DFT results

r²SCAN gives Cd2BeSeTe2 [Imm2] an electron effective mass m* of 0.14 mₑ.
mTASK predicts that Sc3AlO6 [P-3m1] has an electron effective mass m* of 0.76 mₑ.
rev-vdW-DF2 predicts that Pb3HgSe2Te2 [P3m1] has an electron effective mass m* of 0.12 mₑ.
r²SCAN predicts that ordered ZnS0.25Te0.75 [P3m1] has an electron effective mass m* of 0.17 mₑ.
r²SCAN gives Lu2BiSbO6 [R3] an electron effective mass m* of 0.62 mₑ.
PBEsol gives FrCsAgAlCl6 [F-43m] an electron effective mass m* of 0.30 mₑ.
r2SCAN+D3(BJ)-ATM predicts that CsRbNa2TiTe4 [P2] (remark: doubtful) has an electron effective mass m* of 4.38 mₑ.
mTASK gives ordered Ga0.75Al0.25P0.25Sb0.75 [Pmm2] an electron effective mass m* of 0.16 mₑ.
r²SCAN gives BaCaAuP [F-43m] an electron effective mass m* of 0.17 mₑ.
r²SCAN gives HfAuAl [F-43m] an electron effective mass m* of 0.38 mₑ.
HSE06 predicts that Lu2Si2Se7 [C2/m] has an electron effective mass m* of 0.30 mₑ.
r²SCAN gives InGaAl3N5 [R3m] an electron effective mass m* of 0.27 mₑ.
r2SCAN+D3(BJ)-ATM gives Ba2MgO2Cl2 [C2/m] an electron effective mass m* of 0.41 mₑ.
r²SCAN predicts that SnSc2Se4 [R-3m] has an electron effective mass m* of 1.02 mₑ.
r2SCAN+rVV10 gives CdZn3Hg2S5Se [Cm] an electron effective mass m* of 0.11 mₑ.
r²SCAN predicts that Ag2SiS3 [Cc] has an electron effective mass m* of 0.23 mₑ.
rVV10 gives Bi2S2Se [R-3m] an electron effective mass m* of 0.16 mₑ.
PBEsol predicts that Be4SiC3N8 [C2] has an electron effective mass m* of 1.21 mₑ.
PBEsol gives RbKO [R-3m] an electron effective mass m* of 0.36 mₑ.
PBEsol predicts that B2CS [I-42d] has an electron effective mass m* of 0.35 mₑ.
mBEEF gives LiCuGa2O4 [P-6m2] an electron effective mass m* of 0.39 mₑ.
HSE06 predicts that MoW3N8 [P-6m2] has an electron effective mass m* of 0.46 mₑ.
LDA gives MgZrIrIn [F-43m] an electron effective mass m* of 1.06 mₑ.
LDA predicts that Rb2TiBrCl5 [I4mm] (remark: doubtful) has an electron effective mass m* of 2.17 mₑ.